hydroxylated monoclinic HfO2(-111), with 2.3 terminal OH and 2.3 bridging OH per nm², surface Hf atom (bonded to 6 O, and to O of the adsorbate; 1.6 Å below the adsorbate-free surface's top heavy atom; one of 2 alike) beside the adsorbed product of the step O-H* + Si(nPr)(OMe)3 → O-Si(nPr)(OMe)2* + MeOH, coverage 0.76 per nm² / r2SCAN ΔSCF on r2SCAN+rVV10 geometries (remark: its lab check passed, but had no case like this; its calibration, in a metal, may not carry over; the product may have lower forms; less sure for a transition metal in a compound) / core-level Hf 4f7/2 binding energy (from the vacuum level of the adsorbate-free surface, calibrated to one measured line) 21.47 eV
complex of Cr_W and a nearby H adatom in unsupported monolayer 2H-WSe₂ / rev-vdW-DF2 (remark: the same atoms are lower as another defect; its spin or shape changed in this method; such values missed their lab check) / transition level above valence band (+1/0) 0.08 eV / transition level below conduction band (+1/0) 1.52 eV / transition level relative to the vacuum level (+1/0) -5.24 eV / transition level above valence band (0/-1) 1.47 eV / transition level below conduction band (0/-1) 0.13 eV / transition level relative to the vacuum level (0/-1) -3.85 eV
aqueous equilibrium [CoCl3(H2O)3]⁻ ⇌ [CoCl3(OH)]²⁻ + 2 H2O + H⁺ / ωB97M-V/SMD//B3LYP-D4 with no outer waters and a literature proton hydration energy (remark: this method missed its lab check; the method's mean absolute error on like measurements is 4.1 log units) / pKa at 25 °C 6.3 / standard Gibbs energy of reaction at 25 °C 35.7 kJ/mol
indium(III) phosphide in F4̄3m, No. 216, substitutional Te on the P site at the (111) intrinsic stacking fault, charge +1 / HSE06 on r2SCAN geometries (VASP) (remark: not checked against measurements; uncertain by about 0.005 eV from the potential step across the fault) / segregation energy (on the site nearest the fault plane, negative if bound, from the side of the polar fault on which the guest's energy is lower) 0.010 eV / segregation energy (on the lowest site near the fault, negative if bound, from the side of the polar fault on which the guest's energy is lower) -0.007 eV